r2SCAN run on Mg10Zn5RuF32 (#47) finished: mass per unit volume = 3.95 g cm⁻³, decomposition energy (negative if stable) = 29 meV per atom, E_coh = 4.51 eV per atom
r2SCAN run on MgNi3B2 (#180), H interstitial finished: H–host binding energy for a single guest atom = -0.69 eV, effective volume of one added hydrogen atom = 2.7 Å3, change in total magnetic moment of the cell on adding one H atom = 0.00 μB
r²SCANh run on PbCu12Zn6Ge5S24 (#5) finished: calculated minimum direct band gap = 1.32 eV, calculated band gap including spin-orbit coupling = 1.27 eV, mass per unit volume = 4.47 g cm⁻³, decomposition energy (negative if stable) = 73 meV per atom
r2SCAN run on SrNi7Al8 (#166) finished: formation enthalpy = -0.58 eV per atom
r²SCAN+rVV10 run on Al5AsP4 (Cmc21), (310) surface finished: surface energy per unit area = 1.04 J/m2
r²SCAN+rVV10 run on MgZnBe3Se3S2 (#36) finished: formation enthalpy = -1.07 eV per atom
r²SCAN+U run on Li2MnTiO4 (P4122) finished: maximum local magnetic moment = 4.14 μB, saturation magnetization = 0.00 T, energy of the lowest non-ferromagnetic order relative to the ferromagnetic state = -37.6 meV per magnetic atom
PBEsol run on HfTiCN (#160) finished: shear modulus = 195 GPa, Young's modulus E = 470 GPa
r2SCAN run on ZrWC2 (#194) finished: mean atomic volume = 11.4 Å3/atom
r²SCAN+rVV10 run on BiAsO3 (#14) finished: mass per unit volume = 7.38 g cm⁻³, decomposition energy (negative if stable) = -42 meV per atom, E_coh = 4.23 eV per atom
r2SCAN run on Sc3Zr3Ni2 (#8) (remark: the magnetic order is undecided) finished: energy of the lowest non-ferromagnetic order relative to the ferromagnetic state = 1 meV per magnetic atom
r2SCAN run on LiCo2O4 (Fd-3m) finished: formation enthalpy = -1.52 eV per atom
r2SCAN run on Sr3LuGaO6 (R-3c), (12-32) surface finished: surface energy per unit area = 1.24 J/m2
r²SCAN+rVV10 run on YBi2O4Cl (#123) finished: mass per unit volume = 7.66 g cm⁻³, E_coh = 5.07 eV per atom
r2SCAN run on SrNbO3 (#63) finished: ⟨γ⟩_Wulff = 1.02 J/m2, area fraction of the dominant facet family in the Wulff shape = 35 %, Wulff shape flatness = 1.18, elongation of the Wulff polyhedron = 1.05, Wulff shape sphericity Ψ = 0.90, formation energy E_f of 5 nm NPs = -2.890 eV per atom
r2SCAN run on NaCrTiO4 (#59) finished: formation enthalpy = -2.73 eV per atom
r²SCAN+D4 run on shcherbinaite (V2O5) finished: bulk modulus K = 74 GPa [measured: bulk modulus 50 GPa]
HSEsol run on In16Ga15Si2P31 (#6) finished: calculated band gap including spin-orbit coupling = 0.54 eV, mass per unit volume = 4.52 g cm⁻³, decomposition energy (negative if stable) = 50 meV per atom
r2SCAN run on IrPt3Si2 (#122) finished: bulk modulus K = 246 GPa
r2SCAN run on CaAs2O6 (#15) finished: STH binding energy = 1.04 eV, separation between the STH level and the top of the valence band = 2.66 eV, STH level depth on oxygen = 2.66 eV
r²SCAN+rVV10 run on Tl(IO3)(SeO4) (#2) finished: mean atomic volume = 15.9 Å3/atom
r2SCAN run on Mg2RuZn3 (R-3m) finished: mean atomic volume = 15.7 Å3/atom
r²SCANh run on Sr2FeTiO6 (#123) (remark: the magnetic order is undecided) finished: magnetization M = 0.40 μB per atom
r2SCAN run on Tb6FeSb2 (#189), (10-10) slab finished: surface energy per unit area = 0.91 J/m2